First-principles data

Within PBE+D3(BJ), CuGaI4 (space group #10) is found to have a ⟨d⟩ from the I site to its 3 NNs of 2.817 Å.